Computed values

| compound | space group | case | functional | result |
|---|---|---|---|---|
| CuGaSSe | Cc | +1.5% biaxial strain in the (001) plane, other dimensions held | PET-OMat-S (machine-learned potential) | lowest zone-centre optic mode frequency (negative when imaginary) 67.72 cm⁻¹ |
| ZrSi5N8 | I-4 | - | PET-MAD-S 1.6 (machine-learned potential) | lowest zone-centre optic mode frequency (negative when imaginary) 89.86 cm⁻¹ |
| HfZrN | Cmmm | -1% uniaxial strain along [010] | PBEsol | lowest zone-centre optic mode frequency (negative when imaginary) 31.76 cm⁻¹ |
| Lu3ZrSe4 | Pm-3m | - | PET-OMAD-S (machine-learned potential) | lowest zone-centre optic mode frequency (negative when imaginary) -83.65 cm⁻¹ |
| Bi2Te2Se | - | sheet | PBE+D3 | lowest zone-centre optic mode frequency (negative when imaginary) 37.42 cm⁻¹ |
| Mo2SSe2Te | P3m1 | under +2.25% shear between [11-20] and [0001] | PBE+D3(BJ) | lowest zone-centre optic mode frequency (negative when imaginary) 30.45 cm⁻¹ |
| Sn2STe | - | sheet, under an in-plane biaxial strain of +4% | PBE | lowest zone-centre optic mode frequency (negative when imaginary) -110.0 cm⁻¹ |
| LiGa | Fd-3m | - | PBEsol+D3(BJ) | lowest zone-centre optic mode frequency (negative when imaginary) 190.8 cm⁻¹ |
| Sb2Te3 | R-3m | +3% (0001) biaxial strain, out-of-plane dimension fixed | PET-MAD-S 1.6+D3(BJ) (machine-learned potential) | lowest zone-centre optic mode frequency (negative when imaginary) 49.23 cm⁻¹ |
| wurtzite ZnSe | P6_3mc | - | revPBE+D3(BJ) | lowest zone-centre optic mode frequency (negative when imaginary) 51.09 cm⁻¹ |
| InBNAs | P-6m2 | - | PET-MAD-S 1.6+D3(BJ) (machine-learned potential) | lowest zone-centre optic mode frequency (negative when imaginary) 33.40 cm⁻¹ |
| wurtzite InN | P6_3mc | (0001) in-plane biaxial strain of +3% | GFN1-xTB (tight binding) | lowest zone-centre optic mode frequency (negative when imaginary) 67.12 cm⁻¹ |
| ScInAl2O6 | R3 | -2% biaxial strain in the (11-20) plane | MACE-MPA-0 (machine-learned potential) | lowest zone-centre optic mode frequency (negative when imaginary) 164.1 cm⁻¹ |
| NiAl2B6 | C2/m | - | MACE-MPA-0 (machine-learned potential) | lowest zone-centre optic mode frequency (negative when imaginary) 68.53 cm⁻¹ |
| MgH4ZnO4 | P2/m | (100) in-plane biaxial strain of -1.2% | PBE+D3(BJ) | lowest zone-centre optic mode frequency (negative when imaginary) 147.9 cm⁻¹; ⟨ε∞⟩ 2.992; long-wavelength index of refraction (isotropic average) 1.730 |
| In2GaP3 | Imm2 | +0.8% uniaxial deformation along [010] | PET-OMAD-S (machine-learned potential) | lowest zone-centre optic mode frequency (negative when imaginary) 65.30 cm⁻¹ |